DFT results

clean iridium (111) surface, reaction Ru(EtCp)2 → Ru(EtCp)* + EtCp* (Ru(EtCp)2 = bis(ethylcyclopentadienyl)ruthenium) at a full inhibitor layer of aniline (bound by aniline → aniline*; 1.3 per nm²), less one molecule per cell,, supercell area of 1.59 nm²
functional: r²SCAN+rVV10
remark: not checked against measurements
E(adsorbed products) − E(separated reactants): -3.19 eV